Computed values

Calculations on the reaction Si-CH3 + H2O → Si-OH + CH4 of one molecule with one Si-CH3 bond in porous OSG low-k dielectric (SiCOH) with Si:CH3 = 3:2 (represented by Si27C18O45H54) (site selected as typical, Si–C distance 1.84 Å, first shell of 3 O and 1 C for the attacked Si, 3 H and 1 Si for the leaving C, Si–C–neighbor angles 111°, 111°, 111°) with transition-state theory on r2SCAN+rVV10 (remark: not checked against measurements; the glass is a bond-switching model; no tunnelling or back reaction) yield a log10 of the prefactor in s⁻¹ (including the zero-point term, 900 °C) of 12.2.
Calculations on Cd on Ti's site in rock-salt TiN (space group Fm-3m) with RPBE (remark: not checked against measurements) yield a relaxation volume of 7.6 Å³, a slope of the formation energy with tensile biaxial strain in the (001) plane of -192 meV/% and a slope of the formation energy with tensile strain under uniaxial stress along [100] of -78 meV/%.